{"compound": "Ru₂MnAs", "space_group": "P4/mmm", "system": "neutral Mn vacancy defect, 32 atoms/cell", "method": "r²SCAN", "D(E) averaged from about 0.4 eV below to about 0.4 eV above EF [states/eV per atom]": 0.554, "spin polarization around the Fermi energy [%]": 53.25, "total spin magnetic moment of the cell [μ_B]": 24.21, "highest spin moment of any atom [μ_B]": 3.637}
{"compound": "GaSc₃O", "space_group": "P6₃/mmc", "system": "Al at the Ga position, substitution level 1/6", "method": "HSE", "D(E) averaged from about 0.4 eV below to about 0.4 eV above EF [states/eV per atom]": 0.663}
{"compound": "Ag₂CuAu", "space_group": "P4/mmm", "method": "HSE", "D(E) averaged from about 0.4 eV below to about 0.4 eV above EF [states/eV per atom]": 0.233}
{"compound": "Co₄IrNb", "space_group": "F4̄3m", "system": "neutral N at an interstitial site, 24 atoms/cell", "method": "vdW-DF-cx", "D(E) averaged from about 0.4 eV below to about 0.4 eV above EF [states/eV per atom]": 1.374, "spin polarization around the Fermi energy [%]": -40.77, "total spin magnetic moment of the cell [μ_B]": 19.08, "highest spin moment of any atom [μ_B]": 1.337}
{"compound": "V4Mo3", "space_group": "R-3m", "method": "GGA-PBEsol", "D(E) averaged from about 0.4 eV below to about 0.4 eV above EF [states/eV per atom]": 0.932}
{"compound": "CoRu₅NbTa", "space_group": "P4/mmm", "method": "BEEF-vdW", "D(E) averaged from about 0.4 eV below to about 0.4 eV above EF [states/eV per atom]": 1.110}
{"compound": "LaCaBaN₂", "space_group": "P2/m", "method": "rev-vdW-DF2", "D(E) averaged from about 0.4 eV below to about 0.4 eV above EF [states/eV per atom]": 0.309, "E_mix (ref. Ca₂LaN₂ and Ba₂LaN₂, both R3̄m) [meV atom⁻¹]": 10.46}
{"compound": "V3S4", "space_group": "P63/m", "system": "Mo substituting for V, 1 in 12", "method": "HSE", "D(E) averaged from about 0.4 eV below to about 0.4 eV above EF [states/eV per atom]": 0.181}
{"compound": "HgPd₅As", "space_group": "P4/mmm", "system": "neutral antisite Hg on the Pd sublattice (11-fold site), 28 atoms/cell", "method": "r²SCAN+D3(BJ)-ATM", "D(E) averaged from about 0.4 eV below to about 0.4 eV above EF [states/eV per atom]": 0.284}
{"compound": "RhTi₂", "space_group": "I4/mmm", "system": "Ta at the Ti position, substitution level 1/18", "method": "r²SCAN", "D(E) averaged from about 0.4 eV below to about 0.4 eV above EF [states/eV per atom]": 0.549}
{"compound": "PtRhMo", "space_group": "I4mm", "method": "r²SCAN", "D(E) averaged from about 0.4 eV below to about 0.4 eV above EF [states/eV per atom]": 0.737}
{"compound": "Ti₂ScCaBa₂O₉", "space_group": "P3̄m1", "method": "rMS-RPBEl", "D(E) averaged from about 0.4 eV below to about 0.4 eV above EF [states/eV per atom]": 0.480}
{"compound": "VMo2NbS8", "space_group": "Cm", "system": "neutral S-on-Mo antisite (site 2 of 2), 24-atom cell", "method": "HSE06+D3(BJ)", "D(E) averaged from about 0.4 eV below to about 0.4 eV above EF [states/eV per atom]": 0.244}
{"compound": "Hf₃Si₂", "space_group": "P4/mbm", "method": "HSE", "D(E) averaged from about 0.4 eV below to about 0.4 eV above EF [states/eV per atom]": 0.509}
{"compound": "AlMg₂Ca₃", "space_group": "Cmmm", "system": "neutral Al vacancy defect, 36 atoms/cell", "method": "TM", "D(E) averaged from about 0.4 eV below to about 0.4 eV above EF [states/eV per atom]": 0.717}
{"compound": "ZnPdLa₂", "space_group": "P2₁/m", "system": "neutral Pd vacancy defect, 32 atoms/cell", "method": "HISS", "D(E) averaged from about 0.4 eV below to about 0.4 eV above EF [states/eV per atom]": 0.768}
{"compound": "Ni₂Co₄TaTi", "space_group": "Pmm2", "method": "GGA-PBEsol", "D(E) averaged from about 0.4 eV below to about 0.4 eV above EF [states/eV per atom]": 0.903, "spin polarization around the Fermi energy [%]": -35.32, "highest spin moment of any atom [μ_B]": 0.868}
{"compound": "RhNb₁₅", "space_group": "Pm3̄m", "system": "Sc at the Nb position (site 4 of 4), substitution level 1/30", "method": "GGA-PBEsol", "D(E) averaged from about 0.4 eV below to about 0.4 eV above EF [states/eV per atom]": 1.144}
{"compound": "ZnCuO₂", "space_group": "P3m1", "system": "Bi at the Cu position, dopant: Bi, 11.1%", "method": "GGA-PBEsol", "D(E) averaged from about 0.4 eV below to about 0.4 eV above EF [states/eV per atom]": 0.648}
{"compound": "PbSnNb₆", "space_group": "Pm3̄", "method": "DFT-LDA", "D(E) averaged from about 0.4 eV below to about 0.4 eV above EF [states/eV per atom]": 1.139, "E_mix (ref. Nb₃Sn and Nb₃Pb, both Pm3̄n) [meV atom⁻¹]": -1.903, "maximum zone-centre phonon frequency ω_max of the modelled cell [cm^-1]": 209.2}
{"compound": "Sn₃Au", "space_group": "C2", "method": "HSE", "D(E) averaged from about 0.4 eV below to about 0.4 eV above EF [states/eV per atom]": 0.384}
{"compound": "Ir₂TaTi", "space_group": "P4/mmm", "system": "Mo at the Ta position, substitution level 1/8", "method": "DFT-LDA", "D(E) averaged from about 0.4 eV below to about 0.4 eV above EF [states/eV per atom]": 0.699}
{"compound": "Ga₂CaBaSi₂", "space_group": "P6₃/mmc", "system": "neutral Ga vacancy defect, 36 atoms/cell", "method": "r²SCAN", "D(E) averaged from about 0.4 eV below to about 0.4 eV above EF [states/eV per atom]": 0.356}
{"compound": "Hf5TiN6", "space_group": "P2/m", "system": "neutral Ti-on-Hf antisite (site 3 of 3), 24-atom cell", "method": "HSE", "D(E) averaged from about 0.4 eV below to about 0.4 eV above EF [states/eV per atom]": 0.293}
{"compound": "PtSi₂", "space_group": "Pnnm", "method": "r²SCAN-L", "D(E) averaged from about 0.4 eV below to about 0.4 eV above EF [states/eV per atom]": 0.344}
{"compound": "GaFe₃", "space_group": "Pm3̄n", "system": "Cd at the Ga position, substitution level 1/8", "method": "r²SCAN", "D(E) averaged from about 0.4 eV below to about 0.4 eV above EF [states/eV per atom]": 0.557, "spin polarization around the Fermi energy [%]": -33.20, "total spin magnetic moment of the cell [μ_B]": 59.04, "highest spin moment of any atom [μ_B]": 2.612}
{"compound": "CuNi₁₄Cr", "space_group": "P4/mmm", "system": "neutral Ni vacancy defect (site 5 of 5), 32 atoms/cell", "method": "GGA-PBEsol", "D(E) averaged from about 0.4 eV below to about 0.4 eV above EF [states/eV per atom]": 1.571, "spin polarization around the Fermi energy [%]": -29.39, "total spin magnetic moment of the cell [μ_B]": 13.85, "highest spin moment of any atom [μ_B]": 1.087}
{"compound": "SnIn₂La", "space_group": "P4/mmm", "system": "Sr at the La position, substitution level 1/8", "method": "HSE", "D(E) averaged from about 0.4 eV below to about 0.4 eV above EF [states/eV per atom]": 0.426}
{"compound": "HfPtPd2", "space_group": "P4/mmm", "system": "Cu substituting for Pd, 25% Cu", "method": "HSE", "D(E) averaged from about 0.4 eV below to about 0.4 eV above EF [states/eV per atom]": 0.537}
{"compound": "InMnV₆", "space_group": "Pm3̄", "system": "Zn at the Mn position, substitution level 1/4", "method": "r²SCAN+rVV10", "D(E) averaged from about 0.4 eV below to about 0.4 eV above EF [states/eV per atom]": 1.015}
{"compound": "Nb₂Ta₃TiC₃", "space_group": "P3m1", "method": "GGA-PBEsol", "D(E) averaged from about 0.4 eV below to about 0.4 eV above EF [states/eV per atom]": 0.538}
{"compound": "BiSn₇Ni₆", "space_group": "Pm", "method": "TM", "D(E) averaged from about 0.4 eV below to about 0.4 eV above EF [states/eV per atom]": 0.441}